Computed values

Calculations on LaAu2Al5 (space group Immm) with r2SCAN yield a L* of 82, a CIE a* of 0.00, a b* (CIELAB color) of -3 and a CIELAB chroma C* of 3. With r2SCAN, we obtain for IrCu5Ga2 (space group Pbam) a L* of 82, a CIE a* of 0.00, a b* (CIELAB color) of 6 and a CIELAB chroma C* of 6. Calculations on LaAuCd2 (space group Cmcm) with r2SCAN yield a L* of 82, a CIE a* of 2, a b* (CIELAB color) of 0.00 and a CIELAB chroma C* of 2. Calculations on ScAuGe (space group P-62m) with r2SCAN yield a L* of 76, a CIE a* of 0.00, a b* (CIELAB color) of -1 and a CIELAB chroma C* of 1.